Simulation summary

When titanium on the silicon sublattice at the Si-core Lomer dislocation in SiC (silicon carbide) (F-43m) (Burgers vector 1/2⟨110⟩, line along ⟨110⟩, glide plane (001), core structure: 5/7 ring, one defect per 12.3 Å of line) is calculated with HSE06 on r²SCAN geometries (remark: not checked against measurements; the crystal between the cell's cores is strongly sheared), the thermodynamically stable defect charge state at the core, midgap Fermi level is 0.00 e and the lowest-formation-energy charge state in the bulk crystal, EF at midgap is 0.00 e.